Calculated properties

With r²SCAN, we obtain for the niobium nitride Nb₂N₃ [Pnma, #62] an E_form of -1.07 eV per atom.
Calculations on Sc₂BO₂ [R3̄m, #166] with r²SCAN yield an E_form of -2.75 eV per atom.
With r²SCAN, we obtain for the rubidium indium tungsten oxide RbInW₂O₈ [C2/c, #15] a D_calc of 6.88 g/cm^3, a signed distance to the hull of all other phases (positive above) of 12 meV/atom and a crystal binding energy relative to isolated atoms of 5.74 eV per atom.
Calculations on LiPr2SbO6 [P21/c] with r²SCAN yield a B0 of 107 GPa.
With HSE, we obtain for Be₂Ge₃As₂Te [P4̄m2, #115] a theoretical Eg (direct) of 1.16 eV.
Calculations on LiMgCdGaO4 [Pc] with r²SCAN yield a D_calc of 4.66 g/cm^3, a signed distance to the hull of all other phases (positive above) of 53 meV/atom and a crystal binding energy relative to isolated atoms of 4.42 eV per atom.
Calculations on the technetium carbide Tc₃C₂ [P6̄m2, #187] with r²SCAN yield a magnetic moment per atom of 0.00 Bohr magnetons per atom.
With r²SCAN, we obtain for MgGeP2 [P41212] a magnetic moment per atom of 0.00 Bohr magnetons per atom.
Calculations on the zinc beryllium selenide ZnBe₃Se₄ [Pmn2₁, #31] with G0W0 with spin-orbit coupling yield a theoretical electronic band gap of 4.42 eV.
With r²SCAN, we obtain for the (112) surface plane of zirconium zinc aluminum germanide ZrZnAlGe [I4̄m2, #119] a surface formation energy of 1.34 J/m².
Calculations on RbBa₂HfTaO₇ [P4/mmm, #123] with r²SCAN yield a magnetic moment per atom of 0.00 Bohr magnetons per atom.
With r²SCAN+rVV10, we obtain for Cs2MgBeAs2 [Ibam] a rigidity modulus of 20 GPa and a Young's modulus of elasticity of 47 GPa.